DFT results

We ran GW (G0W0 from PBEsol) on MoSTe (R3m) (under 2 GPa pressure) and found that its theoretical energy gap is 0.50 eV.